A Na dopant on a Zn site in zinc-blende ZnS (F-43m) was studied in DFT (r2SCAN), where its QTAIM charge of the Na atom with the defect in the -1 charge state equals 0.82 e.
A Na dopant on an Al site in cubic ordered Ga0.875Al0.125As (F-43m) (an ordered alloy) was studied in DFT (r2SCAN), where its QTAIM charge of the Na atom with the defect in the 0 charge state equals 0.79 e, its QTAIM charge of the Na atom with the defect in the -1 charge state equals 0.79 e and its QTAIM charge of the Na atom with the defect in the -2 charge state equals 0.78 e.